DFT results

With r2SCAN, we obtain for IrCo2Ag (R-3m) an electronic density of states near the Fermi level (within about 0.2 eV) of 0.811 states/eV per atom, a spin polarisation in the vicinity of the Fermi level of -39.82 % and a highest spin moment of any atom of 2.006 μB.
Calculations on a (001) surface slab of Y₅AuTe₄ (about 9 Å thick (on the ordered crystal's own axes), with In for the outermost Y) with optB88-vdW yield an electronic density of states near the Fermi level (within about 0.2 eV) of 0.397 states/eV per atom.
Calculations on the (11-20) surface of Ti2Ru4PtAl3 (R3m) (4.3 Å film) with HSE06 yield an electronic density of states near the Fermi level (within about 0.2 eV) of 0.441 states/eV per atom.
With r2SCAN+D3(BJ), we obtain for the (100) facet of La₃Ir (Pnma, #62) (3.7 Å film) an electronic density of states near the Fermi level (within about 0.2 eV) of 1.483 states/eV per atom.
With HSE06, we obtain for the (100) facet of BaIrNiAs₂ (I4̄m2, #119) (4.0 Å film) an electronic density of states near the Fermi level (within about 0.2 eV) of 0.567 states/eV per atom.
Calculations on the (0001) facet of Ca₂Pd₆Si (R3̄m, #166) (15.1 Å film) with HISS yield an electronic density of states near the Fermi level (within about 0.2 eV) of 0.286 states/eV per atom.
Calculations on the (110) facet of Mn₂Fe₃Pt₂Ni₃ (P4mm, #99) (7.3 Å film) with r2SCAN (remark: not the ground state) yield an electronic density of states near the Fermi level (within about 0.2 eV) of 0.623 states/eV per atom, a spin polarisation in the vicinity of the Fermi level of -56.08 % and a highest spin moment of any atom of 4.454 μB.
Calculations on the (110) facet of Ta₂NbRu₂Cu (P4mm, #99) (6.4 Å film) with HSE06 yield an electronic density of states near the Fermi level (within about 0.2 eV) of 0.435 states/eV per atom.
Calculations on the (110) surface of CoNiCuAl3 (P4mm) (6.1 Å film) with SOGGA yield an electronic density of states near the Fermi level (within about 0.2 eV) of 0.584 states/eV per atom and a spin polarisation in the vicinity of the Fermi level of -15.07 %.
With r2SCAN, we obtain for AuZn (P2₁3, #198) (remark: doubtful) an electronic density of states near the Fermi level (within about 0.2 eV) of 0.243 states/eV per atom.
With BLYP, we obtain for MgMnAu₂ (P4/mmm, #123) an electronic density of states near the Fermi level (within about 0.2 eV) of 0.426 states/eV per atom, a mean carrier speed at the Fermi energy of 7.387 10⁵ m/s, a spin polarisation in the vicinity of the Fermi level of -31.65 % and a highest spin moment of any atom of 3.823 μB.
With optB88-vdW, we obtain for a freestanding sheet of TaMoS₂Se₂ (Pmc2₁, #26) (4 layers) an electronic density of states near the Fermi level (within about 0.2 eV) of 0.525 states/eV per atom.
Calculations on the (110) facet of Co₃Al₂Si (P4/mmm, #123) (3.9 Å film) with r2SCAN yield an electronic density of states near the Fermi level (within about 0.2 eV) of 0.428 states/eV per atom and a highest spin moment of any atom of 1.611 μB.
Calculations on the (100) facet of TaIr (Pmma, #51) (6.9 Å film) with mBEEF yield an electronic density of states near the Fermi level (within about 0.2 eV) of 1.121 states/eV per atom.
With LDA, we obtain for Sc4HfAl2 (R-3m) an electronic density of states near the Fermi level (within about 0.2 eV) of 1.193 states/eV per atom.
Calculations on the (10-10) surface of ScHf2N3 (P-3m1) (13.7 Å film) with HSE06 yield an electronic density of states near the Fermi level (within about 0.2 eV) of 0.268 states/eV per atom.
Calculations on V3Al (Cmmm) with LDA yield an electronic density of states near the Fermi level (within about 0.2 eV) of 1.259 states/eV per atom and a mean carrier speed at the Fermi energy of 2.708 10⁵ m/s.
With PBEsol, we obtain for the (001) facet of IrPt (I4₁/amd, #141) (11.6 Å film) an electronic density of states near the Fermi level (within about 0.2 eV) of 1.345 states/eV per atom.
With rMS-RPBEl, we obtain for the (001) facet of rock salt thorium monocarbide (Fm3̄m, #225) (13.2 Å film) an electronic density of states near the Fermi level (within about 0.2 eV) of 0.368 states/eV per atom.
Calculations on Fe₅WSi₄ (P4/mmm, #123) with PBEsol yield an electronic density of states near the Fermi level (within about 0.2 eV) of 0.320 states/eV per atom, a modulus of rigidity (Hill average) of 148.2 GPa, a Young's modulus E in the Hill approximation of 376.9 GPa, an elastic stiffness constant C11 of 518.4 GPa, an elastic stiffness constant C12 of 137.3 GPa and an elastic stiffness constant C13 of 172.9 GPa.
Calculations on a (110) film of Ti4MnIr (about 8 Å thick, with Pt for the outermost Ir) with PBEsol yield an electronic density of states near the Fermi level (within about 0.2 eV) of 1.022 states/eV per atom.
With PBEsol, we obtain for the (001) facet of NbRuP (Pnma, #62) (10.7 Å film) an electronic density of states near the Fermi level (within about 0.2 eV) of 0.651 states/eV per atom.
With N12, we obtain for the (100) facet of ScZrTi₂P₂ (I4mm, #107) (3.7 Å film) an electronic density of states near the Fermi level (within about 0.2 eV) of 1.754 states/eV per atom.
Calculations on the (010) facet of LaY₂Ni₄Zn₂ (C2/m, #12) (4.1 Å film) with vdW-DF3-opt1 (remark: doubtful) yield an electronic density of states near the Fermi level (within about 0.2 eV) of 0.709 states/eV per atom.